Computed values

r²SCAN run on an O vacancy with added Cl near the interface of amorphous Al2O3 on ZnO(11-20), 0.5 Å into the amorphous Al2O3 from interface 1 (remark: one site in one model; a lower structure may be missing; not checked against measurements) finished: binding energy of Cl in the p-type limit (EF at the ZnO VBM, free-atom reference, positive if bound) = 0.77 eV, chlorine binding energy referenced to the isolated atom (Fermi energy at the center of the ZnO bandgap, positive if favorable) = 1.39 eV, BE w.r.t. free Cl atom (positive = bound, EF at ZnO CB edge) = 2.01 eV
HISS run on SiO2 on Si(110), Si dangling bond (backed by three Si, a centre of the Pb family) with added Cl near the interface, 0.8 Å into the Si from interface 2 (remark: one site in one model; the site was built around H, so may be tight; a lower structure may be missing; not checked against measurements) finished: chlorine binding energy (positive when bound, relative to the free atom) for a charge-conserving reaction at q = 0 = 3.00 eV, Cl detachment energy to a free atom (electron chemical potential at the Si valence band top, positive if bound) = 2.75 eV, dissociation energy to release a free Cl atom with the Fermi level at midgap of Si (positive if bound) = 3.00 eV, BE relative to gas-phase atomic Cl (EC − EF = 0 in Si, positive = favorable binding) = 3.00 eV
r²SCAN run on an O vacancy with added Cl near the interface of amorphous SiO2 on amorphous InGaZnO4, 5.6 Å into the amorphous SiO2 from interface 1 (remark: one site in one model; not checked against measurements) finished: chlorine binding energy (positive when bound, relative to the free atom) for a charge-conserving reaction at q = +1 = 4.84 eV
HISS run on SiO2/Si0.5Ge0.5(001) strained to Si, Si dangling bond (backed by two Si and one Ge, a centre of the Pb family) with added Cl near the interface, 0.9 Å from interface 1 on the Si0.5Ge0.5 side (remark: one site in one model; the site was built around H, so may be tight; a lower structure may be missing; not checked against measurements) finished: chlorine binding energy (positive when bound, relative to the free atom) for a charge-conserving reaction at q = 0 = 3.86 eV, binding energy of Cl in the p-type limit (EF at the Si0.5Ge0.5 VBM, free-atom reference, positive if bound) = 3.86 eV, chlorine binding energy referenced to the isolated atom (Fermi energy at the center of the Si0.5Ge0.5 bandgap, positive if favorable) = 3.86 eV, BE w.r.t. free Cl atom (positive = bound, EF at Si0.5Ge0.5 CB edge) = 3.50 eV